DFT results

ordered Ga0.5Al0.5S (No. 187) | r2SCAN+D3(BJ) | conduction-band effective mass 0.68 m₀
K2PdHg2Cl8 (No. 12), +1.5% equibiaxial strain in (100) | GGA-PBEsol (remark: doubtful) | conduction-band effective mass 1.41 m₀
Ca2P2O7 (No. 12) | r2SCAN+D3(BJ)-ATM | conduction-band effective mass 0.53 m₀
perfluoronaphthalene (C10F8), uniaxial [010] strain of +2.4%, laterally clamped | rev-vdW-DF2 (remark: doubtful) | conduction-band effective mass 8.32 m₀
RaPdCl6 (No. 166) | r²SCAN (remark: doubtful) | conduction-band effective mass 0.58 m₀
Cs2ScAlC4O12 (No. 2) | rMS-RPBEl (remark: doubtful) | conduction-band effective mass 2.06 m₀
CuNCO (No. 8), uniaxial [010] strain of +3.6%, laterally clamped | WC | conduction-band effective mass 1.59 m₀
C3H6N8 (No. 2) | HISS | conduction-band effective mass 3.59 m₀
Cu4Al2InBS8 (No. 5), +0.5% equibiaxial strain in (001) | GGA-PBEsol | conduction-band effective mass 0.20 m₀
ordered Cd0.2Zn0.8Se (No. 119) | GGA-PBEsol | conduction-band effective mass 0.08 m₀
La2STeH2 (No. 164) | MVS | conduction-band effective mass 0.40 m₀
Ba4AgAuO6 (No. 63), 20 GPa | r²SCAN (remark: doubtful: the result may have an error that comes from the set-up or the analysis) | conduction-band effective mass 0.97 m₀
Xe (No. 225) | r2SCAN+D3(BJ) | conduction-band effective mass 0.40 m₀
NiCO3 (No. 167), uniaxial [1-100] strain of +2% | LDA+U (remark: not the ground state; doubtful) | conduction-band effective mass 2.66 m₀
C10H7N3 (No. 2), +2.4% biaxial strain parallel to (010), zero out-of-plane strain | rVV10 (remark: doubtful: the cell isn't fully relaxed) | conduction-band effective mass 5.44 m₀
PAt3 (No. 148), +0.75% equibiaxial strain in (0001) | r2SCAN+D3(BJ) | conduction-band effective mass 0.51 m₀
wurtzite-derived Zn2PN3, uniaxial [100] strain of -1.2% | GGA-PBEsol | conduction-band effective mass 0.33 m₀
Sb2O3 (No. 11), 8 GPa | LDA (VWN) | conduction-band effective mass 0.58 m₀
Rb3Cl2Br (No. 164) | GGA-PBEsol | conduction-band effective mass 0.40 m₀
Rb2SBr4 (No. 139) | rSCAN | conduction-band effective mass 0.71 m₀
bcc Ar (Im-3m) | rVV10 | conduction-band effective mass 0.54 m₀; vs experimental value: Ar (solid, Fm-3m): electron mass = 0.45 m_e (from Wannier series of CH3I impurity, impurity exciton spectra)
Na2YBiTe4 (No. 10) | r2SCAN-L (remark: doubtful) | conduction-band effective mass 0.24 m₀
AgC2N3 (No. 62), -1.2% equibiaxial strain in (100) | GGA-PBEsol (remark: doubtful) | conduction-band effective mass 0.66 m₀
Cs6OSe2 (No. 164), 1 GPa | HSE | conduction-band effective mass 0.34 m₀
In2O3 (No. 36), +3% equibiaxial strain in (001) | r²SCAN | conduction-band effective mass 0.28 m₀; vs experimental value: unstrained In2O3 (Ia-3): electron mass = 0.3 m_e (density-of-states)
ScSb3Se4Te2 (No. 8), uniaxial [010] strain of -3%, laterally clamped | rev-vdW-DF2 (remark: doubtful: the gap is so narrow that the bands may be inverted) | conduction-band effective mass 0.28 m₀
Ba4Sb2S (No. 139) | r²SCAN | conduction-band effective mass 0.32 m₀
InTaO4 (No. 1) | r²SCAN | conduction-band effective mass 1.44 m₀
PdTe2Br6 (No. 2), 8 GPa | rVV10 | conduction-band effective mass 0.37 m₀
C7H5I2NO2 (P-1) | r²SCAN (remark: doubtful) | conduction-band effective mass 7.02 m₀
ordered Ga0.75Al0.25N (No. 8) | r²SCAN | conduction-band effective mass 0.22 m₀
Rb3CrO8 (No. 121) | GGA-PBEsol | conduction-band effective mass 3.39 m₀